Calculated properties

Calculations on an unsupported 6-cation-layer (001) slab cleaved from ferroelectric o-HfO2 (Pca21) (polar axis c, with 2 × (O added as a peroxide) on each face per 26 Å² cell, faces named by its polarization as cut) with r²SCAN on r²SCAN+rVV10 geometries (remark: not checked against measurements; the film left that phase as it relaxed, and what it became depends on the search; rough, as the bare film leaves this phase) yield an energy change from the bare film (per O added as a peroxide, taking up O2, negative if favorable) of 0.330 eV.
With HSE06 on r²SCAN+rVV10 geometries, we obtain for a free-standing (001) film of 6 cation layers cut from polar orthorhombic (Pca21) Hf0.5Zr0.5O2 (polar axis c, Hf and Zr in alternate planes, with 1 H2O taken up on each face and 1 × (H⁺ taken off on the positive face and H⁺ added on the negative face) per 26 Å² cell) (remark: not checked against measurements; rough, as the bare film leaves this phase) an energy change from the bare film (per cell, taking up H2O, negative if favorable) of -2.025 eV.
With PBEsol on r²SCAN+rVV10 geometries, we obtain for a free-standing (001) film of 6 cation layers cut from tetragonal (P42/nmc) ZrO2 (indexed on a 3.6 × 3.6 × 5.2 Å cell, with 2 × (O added as a peroxide) on each face per 26 Å² cell) (remark: not checked against measurements; the bare film is only metastable) an energy change from the bare film (per O added as a peroxide, taking up O2, negative if favorable) of 0.219 eV.